Simulation summary

The (100) surface of Y5Bi4Se (I4/m) (19.4 Å film) was studied in PET-OMAD-S (machine-learned potential), where its surface formation energy equals 0.75 J/m2.
Within r2SCAN+SOC, Nb6Ru7(10-11) (#166) (t_film = 8.7 Å) (remark: doubtful: it includes the strain energy of another functional's geometry) is found to have a surface formation energy of 2.58 J/m2.
Within PBEsol+SOC, Al4Ir2Mn(0001) (#166) (t_film = 20.1 Å) (remark: doubtful: it includes the strain energy of another functional's geometry) is found to have a surface formation energy of 1.77 J/m2.
ordered MgSe0.25Te0.75(11-20) (#160) (t_film = 11.2 Å) was studied in HSE06 hybrid DFT, where its surface formation energy equals 0.34 J/m2.
Within OFR2, Mn5Rh(10-10) (#189) (t_film = 11.3 Å) (remark: doubtful: it includes the strain energy of another functional's geometry) is found to have a surface formation energy of 3.34 J/m2.
Ca2Sr5(001) (#15) (t_film = 15.9 Å) was studied in DFT (PBEsol), where its surface formation energy equals 0.50 J/m2.
The (11-20) surface of CaMg2AsSb (P3m1) (9.0 Å film) was studied in r2SCAN meta-GGA, where its surface formation energy equals 0.75 J/m2.
Cd3S2Te3Zn2(11-20) (#160) (t_film = 8.5 Å) was studied in GAM (remark: doubtful: it includes the strain energy of another functional's geometry), where its surface formation energy equals 0.08 J/m2.
Within DFT (PBEsol), the (010) surface of AuAg3 (C2/m) (8.6 Å film) is found to have a surface formation energy of 1.21 J/m2.
Within HSE06 hybrid DFT, the (001) surface of Zr4Al (I4/m) (6.4 Å film) (remark: doubtful: it includes the strain energy of another functional's geometry) is found to have a surface formation energy of 1.57 J/m2.
Fe5MnNi6(100) (#12) (t_film = 12.2 Å) was studied in PET-OMat-S (machine-learned potential), where its surface formation energy equals 2.14 J/m2.
Ga2STe2(100) (#44) (t_film = 8.2 Å) was studied in r2SCAN+SOC (remark: doubtful: it includes the strain energy of another functional's geometry), where its surface formation energy equals 0.33 J/m2.
Within PET-OMat-S (machine-learned potential), AgCu2Ni(11-20) (#166) (t_film = 3.9 Å) is found to have a surface formation energy of 1.45 J/m2.
As6Ca3Hf2Y(010) (#12) (t_film = 17.8 Å) was studied in r2SCAN meta-GGA, where its surface formation energy equals 1.17 J/m2.
ScZn2Zr(110) (#225) (t_film = 11.6 Å) was studied in PET-MAD-S 1.6 (machine-learned potential), where its surface formation energy equals 1.57 J/m2.
Br4F2Rb2Ta(110) (#12) (t_film = 17.8 Å) was studied in HSE06 hybrid DFT (remark: doubtful: it includes the strain energy of another functional's geometry), where its surface formation energy equals 0.04 J/m2.
CoNbP(10-10) (#189) (t_film = 5.2 Å) was studied in HSE06 hybrid DFT (remark: doubtful: it includes the strain energy of another functional's geometry), where its surface formation energy equals 2.87 J/m2.
Within vdW-DF3-opt2, CoGeNb(100) (#62) (t_film = 9.4 Å) (remark: doubtful: it includes the strain energy of another functional's geometry) is found to have a surface formation energy of 2.88 J/m2.
Nb5S4(101) (#87) (t_film = 12.5 Å) was studied in HSE06 hybrid DFT (remark: doubtful: it includes the strain energy of another functional's geometry), where its surface formation energy equals 1.51 J/m2.
Within r2SCAN meta-GGA, wurtzite-stannite copper cadmium germanium selenide(110) (t_film = 10.4 Å) is found to have a surface formation energy of 0.26 J/m2.
The (001) surface of Ir5Al6 (Immm) (12.7 Å film) was studied in HSE06 hybrid DFT (remark: doubtful: it includes the strain energy of another functional's geometry), where its surface formation energy equals 1.98 J/m2.
L10 RhV(101) (t_film = 10.8 Å) was studied in DFT (PBEsol) (remark: doubtful: the cells may differ in a second way, such as a distortion that only some of them made, so their differences needn't come from the stated change), where its surface formation energy equals 2.50 J/m2.
The (100) surface of AuAsTe (C2/m) (11.9 Å film) was studied in WC (remark: doubtful: it includes the strain energy of another functional's geometry), where its surface formation energy equals 0.29 J/m2.
The (11-20) surface of AgTlO2 (R-3m) (12.0 Å film) was studied in DFT (PBEsol), where its surface formation energy equals 0.57 J/m2.